Calculated properties

Calculations on K3Ce3HfSe8 [#166] with r2SCAN+rVV10 yield a magnitude of ms(Ce) with SOC of 1.00 μ_B and a total spin magnetic moment with spin-orbit coupling of 2.97 μB per formula unit.
Calculations on ScFePt2 [#123] with r2SCAN meta-GGA yield a magnitude of ms(Fe) with SOC of 3.05 μ_B.
Calculations on NiCu6Au12 [#148] with r2SCAN meta-GGA yield a magnitude of ms(Ni) with SOC of 0.46 μ_B.
With r2SCAN+U+rVV10, we obtain for TlFe2AuBr8 [#2] a magnitude of ms(Fe) with SOC of 3.86 μ_B.
Calculations on MnAu5Zn4 [#123] with r2SCAN meta-GGA yield a magnitude of ms(Mn) with SOC of 4.20 μ_B and a total spin magnetic moment with spin-orbit coupling of 4.38 μB per formula unit.
Calculations on SrScIrO6 [#149] with r2SCAN meta-GGA yield a magnitude of ms(Ir) with SOC of 0.72 μ_B and a total spin magnetic moment with spin-orbit coupling of 1.84 μB per formula unit.
Calculations on MnAu12Al6 [#148] with r2SCAN meta-GGA yield a magnitude of ms(Mn) with SOC of 4.35 μ_B and a total spin magnetic moment with spin-orbit coupling of 4.52 μB per formula unit.
With r2SCAN+U, we obtain for RbCu2SnF8 [#2] a magnitude of ms(Cu) with SOC of 0.41 μ_B and a total spin magnetic moment with spin-orbit coupling of 0.99 μB per formula unit.